HSE06 predicts that Sr<sub>2</sub>PI [#164] has a theoretical smallest direct gap of 2.272 eV.
r2SCAN+rVV10 gives Zr<sub>3</sub>MnO [#221] ([110] axis strained uniaxially by -1%) a volume of 17.4 Å³/atom.
PBEsol predicts that In<sub>3</sub>NPSb [#156] has a resistivity times mean free path, ρλ (along c) of 127.3 10⁻¹⁶ Ω m², a Poisson's ratio (Hill average) of 0.353, a longitudinal speed of sound in a polycrystal of 3.906 km/s, a transverse speed of sound in a polycrystal of 1.860 km/s and an elastic Debye temperature of 214.7 K.
PET-MAD-S 1.6 (machine-learned potential) gives Au<sub>2</sub>InScSe<sub>3</sub>S [#1] a bulk modulus of 36 GPa.
SevenNet-l3i5 (machine-learned potential) gives WCu<sub>5</sub>Al<sub>4</sub> [#123] (remark: doubtful: it relaxed to a cell whose proportions differ from the given one's by over 8%) a volume of 13.5 Å³/atom.
RPA@r2SCAN gives LiYAuGa [#216] a formation energy of -0.64 eV/atom.
r2SCAN gives V<sub>3</sub>Se [#223] a density of states within about 0.2 eV of the Fermi level of 0.605 states/eV per atom.
PBEsol predicts that In<sub>2</sub>AlGa<sub>3</sub>P<sub>6</sub> [#1] has a hole mass (harmonic mean over directions) of 0.211 m_e, a shear modulus (Hill average) of 43.53 GPa, a Young's modulus (Hill average) of 110.2 GPa, a highest zone-centre vibration of the computed cell of 432.2 cm⁻¹, an energy of mixing from InAl2P3 and InGa2P3 in the Cc structure of 1.332 meV/atom and a Poisson's ratio (Hill average) of 0.266.
r2SCAN predicts that ordered Al<sub>0.75</sub>Ga<sub>0.25</sub>P<sub>0.25</sub>As<sub>0.25</sub>Sb<sub>0.5</sub> [#38] has a formation energy of -0.38 eV/atom.
r2SCAN predicts that osmium monoboride [#109] has a volume of 10.4 Å³/atom.
BEEF-vdW predicts that FeMnPt<sub>3</sub>Ni<sub>4</sub> [#44] (remark: doubtful: it includes the strain energy of another functional's geometry) has an energy of mixing from FePt4Ni4 and FeMn4Ni4 in the I4/mmm structure of -65.88 meV/atom.
PBEsol predicts that CdInPSe [#160] ([0001] axis strained uniaxially by -3%) has a theoretical smallest direct gap of 0.382 eV.
LAK gives cubic perovskite BaMoO<sub>3</sub> [#221] ([001] axis strained uniaxially by -0.5%) a volume of 13.7 Å³/atom.
HSE06 gives Sc<sub>2</sub>SnSb [#166] (remark: without LO-TO splitting) a highest zone-center phonon frequency of 243 cm-1.
SCAN+rVV10 predicts that dipotassium disulfide [#71] has a theoretical smallest direct gap of 2.136 eV.
SevenNet-l3i5 (machine-learned potential) gives Sc<sub>3</sub>GaO [#47] a shear modulus (Hill average) of 30.77 GPa, a Young's modulus (Hill average) of 82.43 GPa, an energy relative to the Pm-3m structure of 195.2 meV/atom, a Poisson's ratio (Hill average) of 0.340, a longitudinal speed of sound in a polycrystal of 5.426 km/s and a transverse speed of sound in a polycrystal of 2.674 km/s.